* bare Ru(0001) slab, reaction HfCp(NMe2)3 → Hf(C5H5)(NMe2)2* + NMe2* (HfCp(NMe2)3 = (cyclopentadienyl)tris(dimethylamido)hafnium) at a full inhibitor layer of C6H6 (bound by C6H6 → C6H6*; 2.5 per nm²), 1.57 nm² cell: r²SCAN+rVV10 (remark: includes a rearrangement of the surface; the inhibitors move aside, over an unknown barrier) Bader charge of the reacting Ru atom at the transition state 0.21 e, Bader charge of the reacting Hf atom at the transition state 2.27 e, Bader charge of the reacting N atom at the transition state -1.11 e